FeIr6Pt (No. 123), Ru atom occupying an Ir lattice site (Ru_Ir) (next to 2 Fe, 8 Ir and 2 Pt), 1 in 24
functional: DFT-PBEsol
remark: doubtful
density of states within about 0.4 eV of the Fermi level: 1.092 states/eV per atom
spin polarisation near the Fermi level: 0.14 %
net spin moment of the cell: 0.147 μB
largest spin moment on one atom: 2.089 μB

ZrNiCuAl (P-6m2), Ti substituting for Zr (8-fold site), 1 in 8
functional: BEEF-vdW
density of states within about 0.4 eV of the Fermi level: 0.614 states/eV per atom

Li2Ta3N5 (No. 12), Nb atom occupying a Ta lattice site (Nb_Ta) (site 2 of 3), 5.56% Nb
functional: DFT-PBEsol
remark: doubtful: the cell isn't fully relaxed
density of states within about 0.4 eV of the Fermi level: 0.156 states/eV per atom

HfVS4 (No. 164), Sb atom occupying a Hf lattice site (Sb_Hf), 1 in 6
functional: DFT-r2SCAN
density of states within about 0.4 eV of the Fermi level: 0.424 states/eV per atom
spin polarisation near the Fermi level: 77.39 %
net spin moment of the cell: 6.12 μB
largest spin moment on one atom: 1.310 μB

Mg4IrNiIn2 (No. 187), Ag atom occupying a Mg lattice site (Ag_Mg) (next to 3 In, 3 Ir, 4 Mg and 1 Ni), 1 in 16
functional: DFT-r2SCAN
density of states within about 0.4 eV of the Fermi level: 0.444 states/eV per atom

Ba4CaSn3O12 (Im-3m), neutral O vacancy (next to 2 Sn), 40-atom cell
functional: OFR2
density of states within about 0.4 eV of the Fermi level: 0.639 states/eV per atom

yttrium hexaboride (No. 221)
functional: TM
density of states within about 0.4 eV of the Fermi level: 0.122 states/eV per atom

NiAgIn4 (No. 123)
functional: DFT (LDA)
density of states within about 0.4 eV of the Fermi level: 0.417 states/eV per atom

La3Y2Bi4Sb (No. 44)
functional: DFT-PBEsol
density of states within about 0.4 eV of the Fermi level: 0.207 states/eV per atom
energy of mixing from La5Bi4Sb and Y5Bi4Sb in the Immm structure: 17.66 meV/atom

RhPtAl2 (No. 65), neutral vacancy on the Rh sublattice (V_Rh), 32-atom cell
functional: DFT-r2SCAN
density of states within about 0.4 eV of the Fermi level: 0.307 states/eV per atom

TaCuGa2 (No. 123), Mo atom occupying a Ta lattice site (Mo_Ta), 1 in 8
functional: DFT-HSE06
density of states within about 0.4 eV of the Fermi level: 0.189 states/eV per atom

Ti6GeSi2 (No. 157), neutral vacancy on the Ge sublattice (V_Ge), 54-atom cell
functional: HSEsol
density of states within about 0.4 eV of the Fermi level: 0.463 states/eV per atom

4H-niobium diselenide (No. 187), Ag atom occupying a Nb lattice site (Ag_Nb) (site 3 of 3), 1 in 12
functional: optPBE-vdW
density of states within about 0.4 eV of the Fermi level: 0.754 states/eV per atom

Au4InP10 (No. 160)
functional: DFT-HSE06
density of states within about 0.4 eV of the Fermi level: 0.229 states/eV per atom

Sr2CaLaIr (P4/mmm), Ni substituting for Ir, 1 in 6
functional: DFT-r2SCAN
density of states within about 0.4 eV of the Fermi level: 0.776 states/eV per atom

ZrGaAl2 (No. 139)
functional: v2-sregTM
density of states within about 0.4 eV of the Fermi level: 0.327 states/eV per atom

Ti2Ag (No. 139), Na atom occupying an Ag lattice site (Na_Ag), 1 in 9
functional: DFT-PBEsol
density of states within about 0.4 eV of the Fermi level: 0.850 states/eV per atom

Mg12In3Ga (No. 123), Zn atom occupying a Mg lattice site (Zn_Mg) (site 4 of 5), 1 in 48
functional: DFT-HSE06
density of states within about 0.4 eV of the Fermi level: 0.331 states/eV per atom

HfTi2N3 (No. 129)
functional: r2SCAN+rVV10
density of states within about 0.4 eV of the Fermi level: 0.380 states/eV per atom

MgRhSi2 (No. 63), neutral vacancy on the Si sublattice (V_Si), 32-atom cell
functional: TM
density of states within about 0.4 eV of the Fermi level: 0.295 states/eV per atom

GdOs2Si2 (I4/mmm)
functional: PBEsol+U
density of states within about 0.4 eV of the Fermi level: 0.563 states/eV per atom
spin polarisation near the Fermi level: -3.18 %
largest spin moment on one atom: 6.907 μB

Mg2LaPt2 (No. 139), Au atom occupying a Pt lattice site (Au_Pt), 1 in 10
functional: HISS
density of states within about 0.4 eV of the Fermi level: 0.388 states/eV per atom

Ca2FeN2 (No. 12), S atom occupying a N lattice site (S_N) (next to 2 Fe), 1 in 12
functional: r2SCAN+rVV10
remark: not the ground state; doubtful: the cells may be in different spin or electronic states, so their differences needn't come from the stated change
density of states within about 0.4 eV of the Fermi level: 0.175 states/eV per atom
spin polarisation near the Fermi level: -8.65 %
net spin moment of the cell: 16.98 μB
largest spin moment on one atom: 2.582 μB

Sc2Rh5B2Ge (No. 127), Ta atom occupying a Sc lattice site (Ta_Sc), 1 in 8
functional: DFT (LDA)
density of states within about 0.4 eV of the Fermi level: 0.324 states/eV per atom